Calculated properties

A neutral Se-on-Te antisite (next to 4 Zn) in BeZn3SeTe3 [Cm] (32-atom cell) was studied in SCAN+rVV10, where its calculated largest gap near EF equals 1.289 eV and its calculated ε(lowest unoccupied) − ε(highest occupied) equals 1.289 eV. Within WC, Arᵢ[0] in ordered K₀.₅Na₀.₅InI₂ [P2/m] (pure-element reservoirs, 32-atom supercell) (remark: doubtful: it includes the strain energy of another functional's geometry) is found to have a ΔEf of 0.5 eV. A (100) film of MoAlSb (about 9 Å thick, with In for the outermost Al) was studied in GGA-PBEsol, where its work function Φ equals 4.4 eV. A (100) slab of La₂Au₂Al intermetallic [P4/mbm] (film 11.8 angstroms in thickness) was studied in HSE (remark: doubtful: it includes the strain energy of another functional's geometry), where its surface formation energy equals 1.1 J/m2.